When Mo incorporated on the Si sublattice (MoSi) in 4H-silicon carbide (4H polytype, quasi-cubic (k) Si site, neutral, 2 unpaired electrons) is calculated with HSE06 (partly with r²SCAN force constants) + T-matrix (remark: not checked against measurements; leaves out scattering by the defect's spin or reorientation; from a small supercell, whose images affect the defect strongly), the resonant frequency of phonon–defect scattering is 3.6 THz.